Simulation summary

crystal, system, functional, remark, rise of the F (at 7.15 fs) [Å], rise of the F (at 15.15 fs) [Å], rise of the F (at 22.84 fs) [Å], rise of the F (at 33.65 fs) [Å], rise of the F (at 46.44 fs) [Å], rise of the F (at 58.4 fs) [Å]
initially clean Al(100) surface with F at a coverage of 0.8 × 10¹⁴ cm⁻², "recoil ejection of F from the surface, 1.27 nm² slab at 0 K, outermost F with 2 bonds to substrate Al, launched at 5.873 eV along the outward normal, single run", r2SCAN molecular dynamics, the fragment may still share charge with the slab where its flight was stopped, 0.54, 1.07, 1.51, 2.05, 2.58, 3.03